Computed values

1. VNi in Pm-3m: DFT (LDA) electronic DOS in a window of about ±0.2 eV centered on the Fermi energy 1.928 states/eV per atom, average v<sub>F</sub> 2.518 10⁵ m/s, largest local magnetic moment (spin contribution) 0.000 μ_B
2. VMnFeSn in F-43m, on the lattice of TaMnFeSn: optPBE-vdW (remark: doubtful) electronic DOS in a window of about ±0.2 eV centered on the Fermi energy 1.248 states/eV per atom, average v<sub>F</sub> 2.000 10⁵ m/s, degree of spin polarisation around E<sub>F</sub> -21.99 %, largest local magnetic moment (spin contribution) 2.287 μ_B
3. B2 CoGa: DFT (LDA) electronic DOS in a window of about ±0.2 eV centered on the Fermi energy 0.684 states/eV per atom, average v<sub>F</sub> 2.771 10⁵ m/s
4. AgGaSe2 in Pmn21: DFT-PBEsol electronic DOS in a window of about ±0.2 eV centered on the Fermi energy 0.065 states/eV per atom, energy relative to the I-42d phase 75.53 meV per atom
5. alpha-ThSi2-type lanthanum disilicide: PBEsol+U electronic DOS in a window of about ±0.2 eV centered on the Fermi energy 0.510 states/eV per atom
6. hexagonal osmium diboride: DFT-HSE06 electronic DOS in a window of about ±0.2 eV centered on the Fermi energy 0.251 states/eV per atom
7. TiCrC<sub>2</sub> in R3m: DFT-r2SCAN electronic DOS in a window of about ±0.2 eV centered on the Fermi energy 0.070 states/eV per atom
8. ordered Ti<sub>0.25</sub>Hf<sub>0.25</sub>Zr<sub>0.5</sub> in Cmmm: BLYP electronic DOS in a window of about ±0.2 eV centered on the Fermi energy 1.540 states/eV per atom, average v<sub>F</sub> 4.143 10⁵ m/s
9. KMnF<sub>2</sub>Cl<sub>2</sub> in P4/mmm: DFT-PBEsol electronic DOS in a window of about ±0.2 eV centered on the Fermi energy 0.135 states/eV per atom, degree of spin polarisation around E<sub>F</sub> 100 %, modulus of rigidity (Hill average) 25.32 GPa, Young's modulus (Voigt–Reuss–Hill average) 65.08 GPa, elastic stiffness constant C<sub>11</sub> 123.6 GPa, elastic stiffness constant C<sub>12</sub> 20.86 GPa
10. HfZrCSe in P-6m2: DFT-PBEsol electronic DOS in a window of about ±0.2 eV centered on the Fermi energy 0.177 states/eV per atom, modulus of rigidity (Hill average) 119.2 GPa, Young's modulus (Voigt–Reuss–Hill average) 289.8 GPa, elastic stiffness constant C<sub>11</sub> 302.2 GPa, elastic stiffness constant C<sub>12</sub> 85.67 GPa, elastic stiffness constant C<sub>13</sub> 108.3 GPa
11. Sr<sub>2</sub>N<sub>2</sub>H in C2/c: DFT (LDA) electronic DOS in a window of about ±0.2 eV centered on the Fermi energy 0.398 states/eV per atom
12. L12 TaCo<sub>3</sub> in Pm-3m: vdW-DF-cx electronic DOS in a window of about ±0.2 eV centered on the Fermi energy 0.960 states/eV per atom, average v<sub>F</sub> 2.557 10⁵ m/s
13. RuNi<sub>2</sub>AgAl<sub>4</sub> in P4/mmm: SCAN electronic DOS in a window of about ±0.2 eV centered on the Fermi energy 0.433 states/eV per atom
14. Pt<sub>3</sub>Si<sub>2</sub> in P-3m1, on the lattice of Ir3Si2: DFT-r2SCAN electronic DOS in a window of about ±0.2 eV centered on the Fermi energy 0.524 states/eV per atom, ħω_p (directional average) 7.175 eV, basal-plane Drude plasma energy ħω_p 7.368 eV, free-carrier plasma energy in the c direction 6.772 eV, orientationally averaged ρλ figure of merit 7.331 10⁻¹⁶ Ω m², basal-plane resistivity scaling figure of merit (ρ<sub>0λ</sub>) 7.064 10⁻¹⁶ Ω m²
15. MnFeInGa in Pmmm: LAK electronic DOS in a window of about ±0.2 eV centered on the Fermi energy 0.373 states/eV per atom, average v<sub>F</sub> 6.325 10⁵ m/s, degree of spin polarisation around E<sub>F</sub> -21.50 %, largest local magnetic moment (spin contribution) 3.668 μ_B
16. Hf<sub>3</sub>VCN<sub>3</sub> in I4mm: DFT (LDA) (remark: not the ground state) electronic DOS in a window of about ±0.2 eV centered on the Fermi energy 0.472 states/eV per atom, degree of spin polarisation around E<sub>F</sub> 20.44 %, largest local magnetic moment (spin contribution) 0.461 μ_B
17. CaScCu<sub>2</sub>Ge<sub>2</sub> in P-3m1: DFT-HSE06 electronic DOS in a window of about ±0.2 eV centered on the Fermi energy 0.333 states/eV per atom, modulus of rigidity (Hill average) 48.40 GPa, Young's modulus (Voigt–Reuss–Hill average) 119.1 GPa, elastic stiffness constant C<sub>11</sub> 182.5 GPa, elastic stiffness constant C<sub>12</sub> 42.36 GPa, elastic stiffness constant C<sub>13</sub> 39.93 GPa
18. VAu<sub>4</sub> in I4/mmm, -1.5% biaxial strain in the (001) plane: DFT (LDA) electronic DOS in a window of about ±0.2 eV centered on the Fermi energy 0.585 states/eV per atom, strain energy per atom 2.913 meV per atom, mean biaxial stress (tension positive) -1.839 GPa
19. BaLaCd2Sn2 in P-3m1: DFT-HSE06 electronic DOS in a window of about ±0.2 eV centered on the Fermi energy 0.397 states/eV per atom
20. ZrTaN in P4/nmm: DFT-HSE06 electronic DOS in a window of about ±0.2 eV centered on the Fermi energy 0.329 states/eV per atom
21. Zr4GeSi in I422, -1.5% biaxial strain in the (100) plane: r2SCAN+rVV10 electronic DOS in a window of about ±0.2 eV centered on the Fermi energy 0.426 states/eV per atom, strain energy per atom 7.854 meV per atom, mean biaxial stress (tension positive) -4.401 GPa
22. TiNbGe in I4/mmm: DFT-r2SCAN electronic DOS in a window of about ±0.2 eV centered on the Fermi energy 0.523 states/eV per atom
23. HfNbMo<sub>2</sub>N<sub>4</sub> in P2/m: DFT-HSE06 electronic DOS in a window of about ±0.2 eV centered on the Fermi energy 0.336 states/eV per atom
24. ordered Hf<sub>0.5</sub>Zr<sub>0.5</sub>N in P6<sub>3</sub>/mmc: DFT-PBEsol electronic DOS in a window of about ±0.2 eV centered on the Fermi energy 0.113 states/eV per atom, modulus of rigidity (Hill average) 189.0 GPa, Young's modulus (Voigt–Reuss–Hill average) 460.0 GPa, elastic stiffness constant C<sub>11</sub> 524.2 GPa, elastic stiffness constant C<sub>12</sub> 136.8 GPa, elastic stiffness constant C<sub>13</sub> 151.9 GPa
25. NbNi<sub>2</sub>Zn<sub>3</sub> in P4/mmm: HSE12s electronic DOS in a window of about ±0.2 eV centered on the Fermi energy 0.347 states/eV per atom
26. ScTi<sub>2</sub>B<sub>4</sub> in Immm: r2SCAN+rVV10+SOC electronic DOS in a window of about ±0.2 eV centered on the Fermi energy 0.413 states/eV per atom
27. CrB-type nickel monoboride, +2.25% shear strain between [100] and [010]: rSCAN electronic DOS in a window of about ±0.2 eV centered on the Fermi energy 0.273 states/eV per atom, average v<sub>F</sub> 4.806 10⁵ m/s
28. AlB2-type tantalum diboride, -3% uniaxial strain along [11-20], other dimensions held: MS2 electronic DOS in a window of about ±0.2 eV centered on the Fermi energy 0.324 states/eV per atom, average v<sub>F</sub> 9.032 10⁵ m/s
29. α-W2C in P-3m1: optB88-vdW electronic DOS in a window of about ±0.2 eV centered on the Fermi energy 0.507 states/eV per atom, average v<sub>F</sub> 6.592 10⁵ m/s
30. InSe in I4/mmm: optB88-vdW electronic DOS in a window of about ±0.2 eV centered on the Fermi energy 0.295 states/eV per atom, average v<sub>F</sub> 3.694 10⁵ m/s
31. 4H hexagonal elemental silver, -2% biaxial strain in the (0001) plane: DFT-HSE06 electronic DOS in a window of about ±0.2 eV centered on the Fermi energy 0.234 states/eV per atom, average v<sub>F</sub> 14.99 10⁵ m/s, mean biaxial stress (tension positive) -4.142 GPa
32. triclinic Al1 Au1 In2 P2 Sb2 in P1, cell parameters taken from In₂GaAlSb₂P₂: r2SCAN+rVV10 electronic DOS in a window of about ±0.2 eV centered on the Fermi energy 0.556 states/eV per atom